DFT results

Ac1 Lu1 O6 W1 (P6322) / DFT (r2SCAN) / shear modulus G 44 GPa / E-modulus 118 GPa
As1 K1 Li2 (Pmmn) / hybrid DFT (HSE06) / computed VBM–CBM gap 1.38 eV
Cr4 Fe3 Nb3 O20 (Cmmm) / r2SCAN+U / formation energy per atom -2.25 eV per atom
Br6 Mn1 Nb1 (P-31m) / r2SCAN+U / formation energy per atom -1.11 eV per atom
C2H4O3Se (P-1) / r2SCAN+D4 / formation energy per atom -0.44 eV per atom
I4 La1 Th1 (Pmma) / vdW-DF3-opt2 (remark: the magnetic order is undecided) / net magnetic moment μ 0.11 μB/atom
Li2 O4 W1 (Fd-3m) / hybrid DFT (HSE06) / computed minimum direct band gap 6.39 eV
Fe2 Mn1 S4 (I-4) / DFT-PBE / mean atomic volume 20.8 Å³/atom
LuMgAu2 (Fm-3m) / DFT (r2SCAN) / computed VBM–CBM gap 0.00 eV
Co1 N3 Sr3 (P63/m) / DFT-PBEsol (remark: the magnetic order is undecided) / maximum atomic magnetic moment μ_max 0.68 Bohr magnetons / Js 0.12 T / absolute spin polarisation at the Fermi level 57 % / energy by which FM order is favored over the best competing order 3 meV per magnetic atom
Mn2 O3 Zn1 (Imm2) / DFT (r2SCAN) / maximum atomic magnetic moment μ_max 3.86 Bohr magnetons / Js 0.00 T / energy by which FM order is favored over the best competing order -191 meV per magnetic atom
Cu1 Ta2 V3 (P63/mmc) / DFT (r2SCAN) / mass per unit volume 11.00 g/cm³ / signed distance to the hull of all other phases (positive above) 58 meV atom⁻¹ / cohesive energy Ec 5.68 eV per atom / density of states at the Fermi energy 0.81 per eV per atom
F1 La1 Mn1 Si1 (P4/nmm) / r2SCAN+rVV10 / formation energy per atom -1.94 eV per atom
TlAl2ClF6 (P4bm) / DFT (r2SCAN) / net magnetic moment μ 0.00 μB/atom
Co1 Mg1 Ni1 (Imma), double counting: fixed, kelvin: 600 / PBEsol+DMFT at 600 K with a fixed double counting, paramagnetic / Eg (DMFT, paramagnetic) 0.0 eV / DMFT mass renormalization 2.0 / highest DMFT-calculated instantaneous local moment along the quantization axis 1.51 Bohr magnetons
PbTiF6 (Fm-3m) / DFT (r2SCAN) / mass per unit volume 3.79 g/cm³ / cohesive energy Ec 4.86 eV per atom